{"compound": "Cu3VS3Se", "space_group": "R3m", "system": "+1.5% uniaxial strain along [11-20]", "method": "hybrid DFT (HSE06)", "computed bandgap [eV]": 1.92}